Calculated properties

HSE06 gives S-site NH2 substitutional in a freestanding trigonal-prismatic (2H) WS2 monolayer (remark: a charge is only barely stable; such values missed their lab check) a (0/−) level relative to the valence band maximum of 2.22 eV, a (0/−) level's depth below the conduction band minimum of 0.15 eV and a (0/-1) charge transition level relative to the vacuum level of -3.90 eV.
HSE06 on r2SCAN geometries predicts that an O atom (bonded to 2 In and 1 Ga; 3.14 Å from the defect) at interstitial H (charge -1; as a hydroxyl; nearest metals Ga at 2.6 Å, Ga at 2.6 Å, Ga at 2.8 Å, Ga at 2.8 Å and In at 3.0 Å) in In-Ga-O in the amorphous phase (In:Ga at. ratio 1:5) (remark: such values missed their lab check; a learned potential made the glass; the structure isn't a minimum in HSE06; metals trap two of the electrons, and in HSE06 such forms are almost never as stable as charge +1; includes a lasting rearrangement of the glass) has a C_Q (e²qQ/h) of ¹⁷O of 5.96 MHz.
r2SCAN predicts that a Ge•(Si₂Ge) dangling bond near the relaxed Si0.75Ge0.25(001)/SiO2 boundary (0.9 Å into the Si0.75Ge0.25 from interface 1, total charge 0, reaction: Ge• + NH3 → Ge-NH2 + H) (remark: one path at one site in one model; the bonds that change differ from those named; the released atom ends up bonded, not free; not checked against measurements) has an apparent activation energy relative to the separated neutral dangling bond and gas-phase NH3 of 0.98 eV and an energy of the final state with respect to the neutral dangling bond plus free NH3 of 0.93 eV.
rev-vdW-DF2 predicts that the band of the C-H stretch of CH bonded to two C and N (2 modes per cell) at the reacting site after the step SiH3(NiPr2) → SiH3* + NiPr2* on clean Ru(0001) (computational cell 1.0 nm² in area) (remark: not checked against measurements; the product may have lower forms) has an IIR per cell (E ⊥ surface) of 34 km/mol.
optB86b-vdW on r2SCAN geometries predicts that rhenium diffusion by exchange with a vacancy in IrAl (space group No. 221) (substitutional on the Al site, paired with V_Al) (remark: not checked against measurements) has an impurity–vacancy binding energy (positive if attractive) of 0.15 eV.
r2SCAN predicts that the F–vacancy complex in Au (space group No. 225) (nearest neighbors of F: 12 Au) has a shortest F-Au interatomic distance of 2.89 Å and an off-centre distance of fluorine from the closest ideal gold site (vacated) of 0.00 Å.
ωB97M-V/SMD//B3LYP-D4 with 12 explicit outer waters and a learned potential's vibrations predicts that the aqueous conversion of [Zn(C3H4N2)3(H2O)3]²⁺ (octahedral, singlet, ligand bound by 3 ring N, protonated at ring N ×3) to [Zn(C3H4N2)3(H2O)2]²⁺ (trigonal bipyramidal, singlet, ligand bound by 3 ring N, protonated at ring N ×3) (balanced by liquid water; ligand, in any protonation state: imidazole) (remark: not checked against measurements; unsure by about 10 kJ/mol) has a ΔG° at 25 °C of 9.0 kJ mol⁻¹.
HSE06 on r2SCAN geometries predicts that a Zn atom (with a share of the trapped electrons; neighbours O at 2.01, 2.07 and 2.16 Å; nearest metal Zn at 2.44 Å; 1.72 Å from the defect) at an O vacancy (charge 0; the missing O was bonded to 4 Zn; nearest metals Zn at 1.5 Å, Zn at 1.7 Å, Zn at 2.4 Å, Zn at 2.9 Å and Zn at 3.0 Å) in Ga-Zn-O in the amorphous phase (Ga:Zn at. ratio 1:5) (remark: such values missed their lab check; a learned potential made the glass; includes a lasting rearrangement of the glass) has a ⁶⁷Zn NMR quadrupolar coupling parameter C_Q of 17.7 MHz and a quadrupolar asymmetry of 0.87.
PBEsol on HSE06 geometries predicts that a fluorine-for-oxygen substitution adjacent to a phosphorus-for-silicon substitution in sinoite (Si2N2O) (charge -1, spin 1/2, about C1 symmetry, nucleus: Si with 1 O at 1.63 Å and 3 N at 1.71 to 1.75 Å, 3.09 Å from the atom with the most spin) (remark: this charge is never the stable one) has a Voronoi spin population of the atom of 0.021 electrons.
DD-r2SCAN gives Mg on Si's site next to Sn on Si's site in alpha-quartz SiO2 (space group P3221) (in its lowest form at each charge) (remark: not checked against measurements) a lowest principal value of the force dipole tensor at defect charge q = -2, Fermi level at the top of the valence band (positive when it dilates the crystal) of 0.1 eV, an intermediate principal value of the force dipole tensor (elastic dipole, positive for dilation of the crystal) in the -2 charge state, EF at the valence band top of 5.5 eV and a largest principal elastic dipole component, q = -2, Fermi level referenced to and set at the VBM (positive sign for lattice dilation) of 11.8 eV.
PW6B95-D3(BJ)//ωB97X-D3(BJ) gives the gas-phase formation of Mo(CH3O)2Cl3 and HCl from Mo(CH3O)Cl4 and CH3OH by protonolysis (remark: the same calculation in ωB97M-V missed its lab check on transition metals' reaction enthalpies) a 298 K reaction enthalpy of -22.4 kJ mol⁻¹.
rev-vdW-DF2 predicts that the band of the bend of OH bonded to two Zn (mixed with the bend of OH bonded to Ga and In; the lower in wavenumber of 2 such; one mode per cell) at the reacting site after the step O-H* + O-WF5* → (O)2WF4* + HF (earlier: WF6 binds at O-H and loses F as HF) on amorphous InGaZnO4 slab bearing 6.9 OH per square nanometer of surface (computational cell 1.2 nm² in area) (remark: such values missed their lab check in r2SCAN+rVV10; one small patch, and a learned potential made the glass; the product may have lower forms) has a vibrational frequency in the harmonic approximation of 696 1/cm.